DFT (r2SCAN) gives CaLa$_{2}$Rh$_{2}$ (P4/mbm) an imaginary part of the interband dielectric function at 0.5 eV of 45, an imaginary part of the interband dielectric function at 0.75 eV of 41, an imaginary part of the interband dielectric function at 1 eV of 34, an imaginary part of the interband dielectric function at 1.25 eV of 36, an imaginary part of the interband dielectric function at 1.5 eV of 33 and an imaginary part of the interband dielectric function at 2 eV of 19.